Simulation summary

Task: estimate the r2SCAN result for Ta substituting for Ca in cubic antiperovskite Ca3GeO in Pm-3m (1 in 24).
Answer: substitution energy E_sub 3.9 eV